According to r²SCAN+rVV10, K2AgTaS4 [Fddd] has a net moment of 0.00 μB/atom.

According to r2SCAN, the (111) surface plane of β-cobalt aluminide has a work function of 4.43 eV.

At the r2SCAN level, L21 Au2TiIn shows a net moment of 0.00 μB/atom.

According to r2SCAN, cubic Sr2AuSb [Fm-3m, no. 225] has a volume of 30.7 Å³/atom.

According to r2SCAN, beta-lithium phosphate has a static permittivity of 5.4.

At the r2SCAN level, hexagonal BaCu3Ge2 [P6/mmm, no. 191] shows a density of 7.05 g/cm³, an energy above competing phases of 242 meV/atom, a cohesive energy of 3.65 eV/atom and a states at Fermi level of 0.47 per eV per atom.

According to HSE06, orthorhombic ScInS3 [Cmc21, no. 36] has a calculated least direct gap of 2.74 eV.

According to r2SCAN, orthorhombic MgHg2O3 [Cmc21, no. 36] has a density of 8.51 g/cm³, an energy above competing phases of 156 meV/atom, a cohesive energy of 2.95 eV/atom and a states at Fermi level of 0.00 per eV per atom.

At the r2SCAN level, the (111) surface plane of half-Heusler MgPdSb [F-43m, no. 216] shows a surface energy of 0.91 J/m2.

At the r2SCAN level, rhombohedral AuCrTe2 [R3m, no. 160] (remark: the magnetic order is undecided) shows a net moment of 0.00 μB/atom.

At the HSE06 level, triclinic Sr2Bi4Ti5O18 [P1, no. 1] shows a net moment of 0.00 μB/atom.

At the r²SCAN, with a core hole level, double perovskite Ba2MnMoO6 shows a mean O 1s binding energy with a core hole of 529.19 eV and a range of the O 1s binding energies over the sites of 0.00 eV.

At the ensemble Monte Carlo (on r²SCAN's valleys corrected by HSE06) level, orthorhombic CaCdSe2 [Pmn21, no. 31] shows a fall of the electrons' velocity between the field of its maximum and twice that field of 31 %, a maximum drift velocity of electrons of 1.39 10⁷ cm/s, a field at which electrons reach 90% of their maximum velocity of 55 kV/cm, an electron mobility along the field by Monte Carlo of 260 cm²/(V s), a field at the electrons' peak velocity of 73 kV/cm and a mean energy of electrons at 100 kV/cm of 0.674 eV.

At the r2SCAN level, the (110) surface plane of monoclinic Pt3Si4 [C2/m, no. 12] shows a work function of 4.90 eV.

According to r²SCAN, from the Fermi surface, tetragonal PdAu3 [I4/mmm, no. 139] has a mean plasma frequency of 7.13 eV.

At the r2SCAN level, tetragonal Fe3Pt4Ag [P4/mmm, no. 123] shows an energy of formation of -0.27 eV/atom.

At the r²SCAN+rVV10 level, the (11-20) surface plane of rhombohedral ZnBeS2 [R3m, no. 160] shows a surface energy of 0.65 J/m2.

At the r2SCAN level, TiNb4In [Cmmm] (remark: the magnetic order is undecided) shows a largest atomic moment of 0.31 μB, a magnetisation of 0.00 T, a size of the spin polarisation at Fermi level of 0.00 % and a lead of parallel spins over the best other order of -2 meV per magnetic atom.

At the r2SCAN level, TiP2 [Pnma] shows a density of 4.28 g/cm³, a cohesive energy of 4.70 eV/atom and a states at Fermi level of 0.20 per eV per atom. Measurements on TiP2 (phase not stated) find a density of 4.272 g/cm³ (X-ray).

At the r2SCAN level, monoclinic TiCr2Po4 [C2/m, no. 12] shows a volume of 27.9 Å³/atom.

At the r2SCAN level, tetragonal MgAl2GeN4 [I-42m, no. 121] shows a density of 3.89 g/cm³, an energy above competing phases of 38 meV/atom and a cohesive energy of 5.14 eV/atom.

According to r2SCAN, trigonal HgSbAs [P3m1, no. 156] has a ratio of the second-greatest to the greatest of the three principal plasma energies of 0.84, a share of sunlight that a flat surface absorbs of 39 %, a transmittance of daylight through a film 10 nm thick of 10 %, a plasmonic quality −ε1/ε2 at 633 nm of 0.00, a reflectance at 633 nm of 58 % and a contrast of the reflectance between polarisations at 633 nm of 6 points.

According to r2SCAN, tetragonal Cu5ZnP [P4/mmm, no. 123] has a shear modulus of 48 GPa and a Young's modulus of 130 GPa.

At the r²SCAN, for the best-conducting or the mean polarisation level, Co2MnAl [Fm-3m] (remark: above a zero of ε1 at 0.84 eV that is too damped to count) shows an energy of the lowest plasmon for the best-conducting or the mean polarisation of 16.97 eV.